First-principles data

When the reaction [CH3O3S]* + HfCp(NMe2)3 → NMe2* + [CH3O3S]Hf(C5H5)(NMe2)2 (HfCp(NMe2)3 = (cyclopentadienyl)tris(dimethylamido)hafnium) at a full inhibitor layer of methanesulfonic acid (bound by MeSO3H + OH* → CH3SO3* + H2O; 3.4 per nm²) on amorphous SiO2 surface bearing 4.1 OH groups per nm² (A = 1.45 nm², P = 10 Pa) is calculated with transition-state theory on HSE06-D3(BJ)//r²SCAN+rVV10 (remark: not checked against measurements; one patch of a glass that a learned potential made; the slab has a lower form; with estimated vibrations), the log10 of the first-order rate constant for desorption of the gaseous product in s⁻¹ at 250 °C is 12.9.